{"compound": "V3Te2Se4", "space_group": "No. 8", "system": "uniaxial [010] strain of -1%", "method": "r²SCAN+D3(BJ)", "longest Te–neighbour distance in the first coordination sphere [angstrom]": 2.765, "average strain perpendicular to the loading direction [%]": 0.341}
{"compound": "Sr4SeTe3", "space_group": "No. 65", "system": "uniaxial [100] strain of +2.4%", "method": "HSE06", "longest Te–neighbour distance in the first coordination sphere [angstrom]": 3.388, "average strain perpendicular to the loading direction [%]": -0.630}
{"compound": "Sc2Sb2Se3Te3", "space_group": "No. 6", "system": "at 4 GPa", "method": "r²SCAN+D3(BJ)", "longest Te–neighbour distance in the first coordination sphere [angstrom]": 2.997, "ΔV/V0 [%]": -9.329}
{"compound": "Mg3Sn3Se2Te4", "space_group": "No. 12", "system": "uniaxial [001] strain of +1%", "method": "HSE06", "longest Te–neighbour distance in the first coordination sphere [angstrom]": 3.254}
{"compound": "ZrSnTe4", "space_group": "Cmc21", "method": "HSE06+D3", "longest Te–neighbour distance in the first coordination sphere [angstrom]": 3.070}
{"compound": "AcLaTl2Te3Se", "space_group": "C2/m", "system": "-1% biaxial strain in the (001) plane", "method": "HSE06", "longest Te–neighbour distance in the first coordination sphere [angstrom]": 3.499, "relative change in the (001) interplanar spacing [%]": 0.903}
{"compound": "Cu3AsTe4", "space_group": "Pmn21", "method": "r2SCAN", "longest Te–neighbour distance in the first coordination sphere [angstrom]": 2.696}